Computed values

In2AlGaN4 (P3m1) by PBEsol (remark: doubtful: the cell and its end members may not have kept one structure) => enthalpy of mixing ΔH_mix from the P3m1 end members InGaN2 and InAlN2 1.453 meV/atom
In3AlGa2N6 (P31m, #157) by AM05 (remark: doubtful: it includes the strain energy of another functional's geometry) => enthalpy of mixing ΔH_mix from the P3m1 end members InGaN2 and InAlN2 -1.237 meV/atom